{"compound": "Mg2Zn2TeS3", "space_group": "P-4m2, tetragonal", "method": "r2SCAN", "net magnetic moment μ [μB per atom]": 0.00}
{"compound": "InCr2Ti3N4", "space_group": "P6_3/mmc, hexagonal", "method": "r2SCAN", "site magnetic moment (max.) [μ_B]": 1.93, "saturation magnetic polarisation J_s [T]": 0.00, "Fermi-level spin polarization magnitude [%]": 0.00, "min(E_non-FM) − E_FM [meV per magnetic atom]": -38}
{"compound": "K2Lu2HfO6", "space_group": "C2/m", "method": "r2SCAN", "net magnetic moment μ [μB per atom]": 0.00}
{"compound": "ThCr2Si2-type BaPd2As2", "space_group": "I4/mmm", "system": "(105) surface", "method": "r2SCAN", "work function [eV]": 3.04}
{"compound": "CsZn4Ga5Se12", "space_group": "P1, triclinic", "method": "HSE06", "theoretical band gap E_g [eV]": 2.53}
{"compound": "SrCeGd11Cu3O24", "space_group": "P-1, triclinic", "system": "(01-1) surface", "method": "r2SCAN", "remark": "may be polar", "surface energy γ [J/m^2]": 1.04}
{"compound": "Bi2Hf4N3", "space_group": "P-3m1, trigonal", "method": "r2SCAN", "formation energy [eV/atom]": -1.27}
{"compound": "CaCoRuSi2", "space_group": "Cmme, orthorhombic", "method": "r2SCAN", "bulk modulus K [GPa]": 119}